1. H6SeSBr2 (No. 160): RPA@r2SCAN ΔE_mix vs. R3m H3SBr and R3m H3SeBr 3.257 meV per atom